Calculated properties

crystal; system; method; remark; result
the gas-phase dissociative ionization e⁻ + WFCl2 → WCl2⁺ + F + 2 e⁻; -; PBE0-D3(BJ)//ωB97X-D3(BJ); not checked against measurements; thermochemical threshold energy at 0 K 13.64 eV
amorphous 4:2:3 indium-gallium-zinc oxide; "In atom (neighbours O at 2.10, 2.13, 2.14, 2.28 and 2.37 Å; H at 1.91 Å; nearest metal Ga at 3.04 Å; 1.91 Å from the defect) at an O vacancy holding one H (charge -1; as H on metal; the missing O was bonded to 3 In and 1 Zn; nearest metals In at 2.2 Å, In at 2.2 Å, Zn at 2.3 Å, In at 2.3 Å and Ga at 3.2 Å)"; HSE06 ΔSCF on r2SCAN geometries; "not checked against measurements; a learned potential made the glass; it may ionize in a larger cell; metals trap two of the electrons, and in HSE06 such forms are almost never as stable as charge +1; without the cell's charged background, about 0.2 eV higher per unit of positive charge"; core-level In 3d binding-energy shift (relative to its element's mean in the defect-free film) 0.19 eV
a-SiO2 with CH3 bonded to surface Si at 4.1 groups/nm²; Cl atom (bonded to Si of the surface) of reacted atomic Cl (bonded to the surface, from which CH3 came loose), adsorbate coverage of 0.69 per nm²; HSE06 ΔSCF on r2SCAN+rVV10 geometries; "its lab check passed, but had no case like this; one small patch, and a learned potential made the glass; other products may be lower"; core-level Cl 2p3/2 binding energy (from the vacuum level of the adsorbate-free surface, calibrated to one measured line) 204.95 eV
the reaction CH3N(CH3)CH2CHN(CH2)CH3* → CH3N(CH3)CH2CHN(CH)CH3* + H* on Al/Co-terminated CoAl(110); -; r2SCAN+rVV10//rev-vdW-DF2; "the same calculation in rev-vdW-DF2 missed its lab check; the slab's lower magnetic state isn't used"; activation barrier from the adsorbed reactant 0.39 eV